CdZn2S3 in Imm2 by LDA => computed Eg^dir 1.478 eV
lanthanum niobate in P2/c by r2SCAN+D3(BJ)-ATM => ΔEf -3.44 eV atom⁻¹
Ta2VPt in P4/mmm by rev-vdW-DF2 => atomic volume 16.1 Å^3/atom
Ti3N4 in Pnma by r2SCAN (remark: without LO-TO splitting) => highest Γ-point phonon frequency 805 cm^-1
Ba3SrBi2In2S10 in Cm by r2SCAN => ΔEf -1.50 eV atom⁻¹
LiCu2BiS4 in I-42m, +1.5% biaxial strain in the (001) plane, other dimensions held by PET-MAD-S 1.6 (machine-learned potential) => minimum optical phonon frequency ω_min at the Γ point (imaginary modes negative) 77.22 cm^-1
Au3Al2RhS6 in C2/m by PBEsol => CBM effective mass 0.35 m₀
Ag2InGaSeTe3 in P1, at 2 GPa by MACE-MPA-0 (machine-learned potential) => atomic volume 30.4 Å^3/atom
CdAg in I41/amd, on the lattice of AuAg by LDA => DOS within ~0.2 eV of EF 0.264 states/eV per atom, mean Fermi speed 13.93 10⁵ m/s
RbAgSb2S4 in C2 by SG4 => CBM effective mass 0.42 m₀
Zr4GaN3 in Pm-3m by LDA => DOS within ~0.2 eV of EF 0.351 states/eV per atom
wolframite indium tantalate by optB88-vdW => computed band-gap energy 3.68 eV